compound; space group; theory; photon energy hν at the 1 per micron onset of direct absorption [eV]; calculated absorption onset energy minus bandgap [eV]; photon energy hν at the 10 per micron onset of direct absorption [eV]; optical absorption coefficient for vertical transitions at a wavelength of 589 nm [per μm]; photovoltaic efficiency limit of a 0.5 μm film from direct optical transitions [%]
Li2Mn(CO3)(SO4); P21/m, #11; r²SCAN+U shifted to the HSE06 gap; 6.22; 0.42; 7.63; 0.00; 0.0